[r²SCAN] TlAs2O6 (space group #162): mass-specific isochoric heat capacity at 298 K = 0.352 kJ/(kg K)
[GGA-PBEsol] Ti5P3 (space group #62): phonon cutoff energy = 58 meV